{"compound": "Mo2Si6W", "space_group": "C222", "system": "-2.4% uniaxial strain along [001]", "method": "DFT (PBEsol)", "strain-induced change in total energy [meV/atom]": 9.710, "uniaxial normal stress (compression negative) [GPa]": -9.829}
{"compound": "FeRhGe", "space_group": "P-62m", "system": "+4.5% shear strain between [11-20] and [1-100]", "method": "DFT (PBEsol)", "DOS within ~0.2 eV of EF [states/eV per atom]": 0.711, "spin polarization around the Fermi energy [%]": -61.03, "largest atomic spin magnetic moment [μ_B]": 2.686, "strain-induced change in total energy [meV/atom]": 4.600, "σ_shear [GPa]": 2.332}
{"compound": "RbLaMnO3", "space_group": "Imm2", "system": "at 2 GPa", "method": "DFT (PBEsol)", "calculated band-gap energy [eV]": 0.00}
{"compound": "RbC8", "space_group": "Fddd", "system": "-2.25% uniaxial strain along [010]", "method": "r2SCAN meta-GGA", "strain-induced change in total energy [meV/atom]": 13.04, "uniaxial normal stress (compression negative) [GPa]": -14.16}
{"compound": "CNb", "space_group": "F-43m", "method": "DFT (PBEsol)", "calculated density [g/cm³]": 6.328, "mean distance to the closest neighbouring atom [angstrom]": 2.075, "lattice constant a [angstrom]": 4.793, "mean bond length between the Nb site and its 4 nearest neighbours [angstrom]": 2.075, "measured": "CNb (B1 (rock salt), Fm-3m): density 7.78 g/cm³"}
{"compound": "CdCs2O6Se2", "space_group": "R-3m", "system": "+1.5% biaxial strain in the (10-10) plane, other dimensions held", "method": "HSE06@PBE", "calculated direct gap Eg,dir [eV]": 5.606}
{"compound": "HgS3SeZn3", "space_group": "P3m1", "system": "+2% uniaxial strain along [1-100]", "method": "DFT (PBEsol)", "lattice constant a [angstrom]": 3.960, "unit-cell parameter c [angstrom]": 12.92, "calculated density [g/cm³]": 5.492, "mean distance to the closest neighbouring atom [angstrom]": 2.366, "d_min(S–first shell) [angstrom]": 2.313, "distance from S to its farthest first-shell neighbor [angstrom]": 2.516}
{"compound": "GaN2Sc", "space_group": "P4/mmm", "method": "PET-OMat-S (machine-learned potential)", "atomic volume [Å3/atom]": 10.8}